First-principles data

We ran HSE06 on r²SCAN geometries on a Zn atom (with a share of the trapped electrons; neighbours O at 1.92 and 1.94 Å; nearest metal Ga at 2.55 Å; 1.4 Å from the defect) at an O vacancy (charge 0; the missing O was bonded to 1 Ga and 2 Zn; nearest metals Zn at 1.4 Å, Zn at 1.6 Å, Ga at 1.6 Å, Zn at 3.5 Å and Ga at 3.6 Å) in a-InGaZnO4 (low density, 5.24 g/cc) (remark: such values missed their lab check; a learned potential made the glass) and found that its ⁶⁷Zn C_Q is 44.9 MHz and its asymmetry parameter η of the electric field gradient tensor is 0.21.